Simulation summary

formula  symmetry  system  theory  remark  result
Sc$_2$PbHfO$_6$  R3  -  DD-RSH-CAM  -  theoretical widest gap near the Fermi level 5.022 eV; theoretical gap between filled and empty levels 5.022 eV
Sr$_2$CaInN  P4/mmm  lanthanum substitutional on strontium, 1 in 16  HSE06  -  density of states within about 0.4 eV of the Fermi level 0.633 states/eV per atom
MnCo$_7$  P4/mmm  neutral cobalt monovacancy (site 4 of 4), 32-atom cell, Co-rich  PET-OMat-S (machine-learned potential)  -  defect formation energy 1.68 eV
SnSSe  P6$_3$mc  chlorine substitutional on selenium, 25% Cl  rev-vdW-DF2  doubtful  net spin moment of the cell 0.312 μB; largest spin moment on one atom 0.088 μB
La$_2$AuZn$_4$Al$_3$  P$\bar{4}$m2  -  HSE06  -  density of states within about 0.4 eV of the Fermi level 0.396 states/eV per atom
CuGaSi$_2$O$_6$  R3  neutral antisite copper on the silicon sublattice (site 1 of 2), 40-atom cell  PBEsol+D3(BJ)  -  net spin moment of the cell 3 μB; largest spin moment on one atom 0.611 μB
Pt$_4$PdCu$_7$  P$\bar{3}$m1  -  TPSS  -  density of states within about 0.4 eV of the Fermi level 0.423 states/eV per atom
famatinite-type Cu$_3$AsSe$_4$  -  phosphorus substitutional on copper (site 2 of 2), 1 in 12  PBEsol  -  density of states within about 0.4 eV of the Fermi level 0.403 states/eV per atom